Ge5Si2C [P3m1, No. 156], under biaxial strain of +0.5% in the (0001) plane; PET-OMat-S (machine-learned potential); strain energy per atom 0.523 meV per atom; mean in-plane stress σ∥ (positive = tensile) 0.833 GPa